Simulation summary

When W substituting for Al in Heusler TiCo2Al (Fm-3m) (1 in 8) is calculated with r2SCAN, the density of states within about 0.4 eV of the Fermi level is 0.355 states/eV per atom, the spin polarisation near the Fermi level is 92.99 %, the net spin moment of the cell is 11 μB and the largest spin moment on one atom is 1.046 μB.